Simulation summary

orthorhombic ordered Mg₀.₂₅Cd₀.₇₅O [Pmmm], ε_biax = +1.5% in the (001) plane
functional: HSE06 hybrid DFT
volume: 12.5 Å³/atom